Simulation summary

Ti$_{3}$TeSe$_{5}$ in P31m
functional: r²SCAN+D3(BJ)
energy of formation: -1.2 eV per atom